{"formula": "(O2)_i in a-InGaZnO4", "xc": "DD-PBE0", "remark": "a learned potential made the glass; not checked against measurements, and a related check on crystals missed", "σ[ε(0/-2)] across void-adjacent sites [eV]": 0.18, "σ[ε(0/-1)] across void-adjacent sites [eV]": 0.39, "σ[ε(-1/-2)] across void-adjacent sites [eV]": 0.20}
{"formula": "Ag_Sn point defect in suspended monolayer 1T-SnS2", "xc": "rev-vdW-DF2", "remark": "a lower bound, as the guest's own compounds aren't counted; not checked against measurements", "E_form of the neutral defect, Sn-rich, Ag reference: fcc bulk [eV]": 2.56, "E_form of the neutral defect, S-rich, Ag reference: fcc bulk [eV]": 1.45}
{"formula": "Ir(111), with a quarter layer of O in fcc hollows (2×2)", "case": "I atom (bonded to Si) of intact adsorbed SiH2I2, coverage 0.98 per nm²", "xc": "r²SCAN ΔSCF on r²SCAN+rVV10 geometries", "remark": "not checked against measurements; at best metastable, as a reacted form is lower", "initial-state contribution to the I 3d5/2 core-level shift relative to I bonded to Si in gas-phase SiH2I2, with the work function of the adsorbate-free surface added [eV]": -0.60}
{"formula": "gaseous RhO2", "case": "name: rhodium dioxide", "xc": "CCSD(T)//ωB97X-D3(BJ)", "remark": "not checked against measurements; spin-contaminated", "vertical detachment energy (VDE) of the anion [eV]": 3.03}